Simulation summary

Task: estimate the MACE-MPA-0 (machine-learned potential) result for In5As3PSb in P1, No. 1.
Answer: Voigt–Reuss–Hill shear modulus 20.41 GPa, Young's modulus (Voigt–Reuss–Hill average) 54.04 GPa, ω_max(Γ) of the simulation cell 296.1 1/cm, formation energy referenced to the I-4 phases of In5As4Sb and In5P4Sb -2.642 meV atom⁻¹, Poisson's ratio (Hill) 0.324 and Vickers hardness predicted by an empirical model 3.082 GPa

Task: estimate the Stillinger-Weber (force field) result for Hg2Zn2STe3 in Cm, No. 8.
Answer: Voigt–Reuss–Hill shear modulus 19.38 GPa, Young's modulus (Voigt–Reuss–Hill average) 51.93 GPa, Poisson's ratio (Hill) 0.340, aggregate compressional wave velocity V_P 3.416 km s⁻¹, v_t (polycrystal) 1.682 km s⁻¹ and Debye temperature from elastic constants 183.7 K

Q: What does PBEsol give for FrZnAs in P-6m2, No. 187?
A: The Voigt–Reuss–Hill shear modulus is 20.76 GPa, the Young's modulus (Voigt–Reuss–Hill average) is 51.52 GPa, the C11 is 82.81 GPa, the C12 is 27.21 GPa, the C13 is 9.11 GPa and the C33 is 53.90 GPa.

Q: What does PET-OMat-S (machine-learned potential) give for Ga6N2As3Sb in Pmm2, No. 25?
A: The Voigt–Reuss–Hill shear modulus is 43.47 GPa, the Young's modulus (Voigt–Reuss–Hill average) is 108.5 GPa, the ω_max(Γ) of the simulation cell is 553.1 1/cm, the Poisson's ratio (Hill) is 0.248, the aggregate compressional wave velocity V_P is 4.846 km s⁻¹ and the v_t (polycrystal) is 2.804 km s⁻¹.

Task: estimate the PBEsol result for In2PSb in I-42d, No. 122.
Answer: Voigt–Reuss–Hill shear modulus 25.52 GPa, Young's modulus (Voigt–Reuss–Hill average) 65.97 GPa, C11 75.91 GPa, C12 41.31 GPa, C13 41.97 GPa and C33 74.41 GPa

Task: estimate the PET-OMat-S (machine-learned potential) result for MoNiP in Pnma.
Answer: Voigt–Reuss–Hill shear modulus 96.90 GPa, Young's modulus (Voigt–Reuss–Hill average) 255.0 GPa, Poisson's ratio (Hill) 0.316, aggregate compressional wave velocity V_P 6.573 km s⁻¹, v_t (polycrystal) 3.410 km s⁻¹ and Debye temperature from elastic constants 491.9 K

Q: What does MACE-MPA-0 (machine-learned potential) give for CuTa2O6 in P-1 (remark: not the ground state)?
A: The Voigt–Reuss–Hill shear modulus is 49.17 GPa, the Young's modulus (Voigt–Reuss–Hill average) is 124.8 GPa, the Poisson's ratio (Hill) is 0.269, the aggregate compressional wave velocity V_P is 4.568 km s⁻¹, the v_t (polycrystal) is 2.567 km s⁻¹ and the Debye temperature from elastic constants is 362.6 K.

Task: estimate the EAM (force field) result for Ta6W5Mo in Immm, No. 71.
Answer: Voigt–Reuss–Hill shear modulus 100.6 GPa, Young's modulus (Voigt–Reuss–Hill average) 264.6 GPa, Poisson's ratio (Hill) 0.315, aggregate compressional wave velocity V_P 4.634 km s⁻¹, v_t (polycrystal) 2.409 km s⁻¹ and Debye temperature from elastic constants 313.6 K